Calculated properties

| compound | symmetry | case | functional | remark | result |
|---|---|---|---|---|---|
| Pd2In3 | P-3m1 | (0001) top surface, current in that plane and perpendicular to [11-20], single crystal with fully diffuse surfaces | r2SCAN + a Boltzmann size-effect model | not checked against measurements; its bulk resistivity comes from a calculation that missed its lab check | thin-film resistivity at 295 K (5 nm thick) 17.4 μΩ cm; thin-film resistivity at 295 K (10 nm thick) 12.6 μΩ cm; thin-film resistivity at 295 K (20 nm thick) 10.0 μΩ cm |
| additional copper atom in the amorphous Ta2O5 matrix | - | charge state +1, averaged over cells | DD-PBE0 on r2SCAN geometries | not checked against measurements; a learned potential made the glass | barrier to migrate 10 Å from its lowest site 0.88 eV |
| elementary step CH3C(O)NC* + O* → CH2C(O)NC* + OH* on Ru(10-15) | - | - | harmonic transition-state theory on optB88-vdW//rev-vdW-DF2 | the same calculation in rev-vdW-DF2 missed its lab check on barriers; the barrier may be too low, as DFT didn't follow the whole path | log10 of the forward rate constant in s⁻¹ (200 °C, per site at unit coverages) -2.2; log10 of the forward rate constant in s⁻¹ (300 °C, per site at unit coverages) 0.3; log10 of the forward rate constant in s⁻¹ (400 °C, per site at unit coverages) 2.1; log10 of the backward rate constant in s⁻¹ (300 °C, per site at unit coverages) 2.3 |
| hydroxylated monoclinic HfO2(-111), with 2.3 terminal OH and 2.3 bridging OH per nm² | - | B atom (bonded to 4 H and B; one of 2 alike) of intact adsorbed B2H6, coverage 0.76 per nm² | r2SCAN+rVV10 | at best metastable, as a reacted form is lower | shortest bond length B-H 1.19 Å; longest bond length B-H 1.33 Å; bond length B-B 1.73 Å; height above the adsorbate-free surface's top heavy atom 1.7 Å |
| atomic H adsorbed on Cu(100), with half a layer of Cl in fourfold hollows (c(2×2)) | - | coverage 0.99 per nm² | RPBE | - | shortest bond from adsorbate H to surface Cu 1.83 Å |
| ZrO2 | Pca21 | Li on Zr's site, with the pure elements as reservoirs | r2SCAN with HSE06 band edges | not checked against measurements | formation energy with Fermi level in mid gap 6.85 eV; most stable charge with Fermi level in mid gap -3 e |
| pyridine adsorbed on AlN(0001), with NH2 on three in four of the top Al atoms and NH3 on the rest | - | non-dissociative adsorption, θ = 1.00 nm⁻² | ωB97M-V//r2SCAN+rVV10 | not checked against measurements; the slab has an unscreened polarization field | adsorption energy (negative if bound) -0.60 eV |
| hydroxylated α-Al2O3(0001) termination with 15.3 μ-OH/nm² | - | F atom (bonded to Nb; accepting an H bond from O; one of 5 alike) of intact adsorbed NbF5, θ = 0.73 nm⁻² | r2SCAN ΔSCF on r2SCAN+rVV10 geometries | not checked against measurements; a bond of the surface opens; less sure, as electrons probably drifted into a level that the hole pulls down | core-level F 1s binding-energy shift (relative to F bonded to Nb in gaseous NbF5, 1.84 Å from its heavy neighbour) -3.20 eV; final-state (screening) part of the F 1s shift (relative to F bonded to Nb in gaseous NbF5, 1.84 Å from its heavy neighbour) -1.12 eV |
| methylated a-SiO2 slab modeling SiOCH, bearing 2.8 Si-CH3 groups and 1.4 OH groups per nm² | - | reaction Hhfac → hfac* + H* (by O-H scission, opening one of the surface's Si-O bonds; Hhfac = hexafluoroacetylacetone (enol)), 1.45 nm² supercell, gas pressure 10 Pa | transition-state theory on ωB97M-V//r2SCAN+rVV10 | r2SCAN+rVV10 missed its lab check on sticking probabilities; one patch of a glass that a learned potential made; the slab may have a lower form; with estimated vibrations | log10 of the rate constant of the reaction from the adsorbed state in s⁻¹ (250 °C) -4.3 |
| rutile-structured TiO2 | - | (101)-oriented film, 25% of the strain needed to match SnO2, P1 symmetry | GGA-PBEsol | not checked against measurements; its symmetry isn't settled; a negative frequency is imaginary | lowest zone-center optical phonon (24-atom cell, no LO-TO splitting) -2 cm-1; highest zone-center optical phonon (24-atom cell, no LO-TO splitting) 781 cm-1 |
| a-InGaZnO (In:Ga:Zn = 1:1:4) | - | O atom (bonded to 3 Zn; to 1 In and 3 Zn without the defect; 3.46 Å from the defect) at interstitial H (charge +1; as a hydroxyl; nearest metals Zn at 2.3 Å, Zn at 2.4 Å, Zn at 2.4 Å, In at 2.5 Å and Zn at 2.6 Å) | r²SCAN | not checked against measurements; a learned potential made the glass; includes a lasting rearrangement of the glass; without the cell's charged background, about 0.2 eV higher per unit of positive charge; with the core hole its sign may differ | initial-state O 1s binding-energy shift (relative to its element's mean in the defect-free film) -0.16 eV; initial-state O 1s binding-energy shift (relative to the same atom without the defect) -0.03 eV |
| the gas-phase ion-pair formation e⁻ + GeClBr2 → GeClBr⁺ + Br⁻ + e⁻ | - | - | ωB97M-V//ωB97X-D3(BJ) | not checked against measurements | thermochemical threshold energy at 0 K 7.95 eV |
| gaseous CH2FI | - | name: fluoroiodomethane | r2SCAN-D4//ωB97X-D3(BJ) | - | adiabatic ionization energy 9.59 eV |
| InGaZnO4 quenched into the amorphous state at 270 K ps⁻¹ | - | In atom (bonded to 6 O at 2.12 to 2.35 Å), no defects, quench #3 | LAK on r2SCAN geometries | such values missed their lab check, which had only other elements; a learned potential made the glass; the sign means little, as η is near 1 | quadrupole coupling C_Q of ¹¹⁵In 155 MHz |
| free pair of neutral nickel and xenon atoms | - | lowest electronic state found, head-on collision, vs. center-of-mass energy | scalar-relativistic MP2 | not checked against measurements; far from CCSD(T), as second order isn't enough | distance of closest approach (at 1 eV) 1.804 Å; distance of closest approach (at 3 eV) 1.718 Å; distance of closest approach (at 10 eV) 1.555 Å |
| gas-phase dissociative attachment (e + C3F3 → CF + CF2C⁻) | - | parent molecule: trifluoropropargyl radical | B2GP-PLYP-D3(BJ)//ωB97X-D3(BJ) | not checked against measurements | thermochemical threshold energy at 0 K 3.00 eV |